Formula  Symmetry  Functional  Remark  Magnetization M [μB per atom]
IrO3  No. 52  r²SCAN  the magnetic order is undecided  0.00
PbMg31Zn8O40  I4/m  r²SCAN  -  0.00
TaF4  No. 139  r2SCAN+D4  -  0.00
Cr3Se5  No. 10  r²SCAN  -  0.00
Pd3TeO6  No. 206  r²SCAN  -  0.00
Ag23Hg(AsO4)7(SO4)  No. 1  HSE06  -  0.00
Zr2CO  P63mc  r²SCAN  -  0.00
RbScO2  R-3m  r²SCAN  -  0.00
Na2SiB3  No. 166  r2SCAN+rVV10  -  0.00
Cu5Zn4Si  No. 139  r²SCAN  -  0.00
H-type La2Si2O7  P-1  HSE06  -  0.00
AcVO3  No. 140  HSE06  -  0.00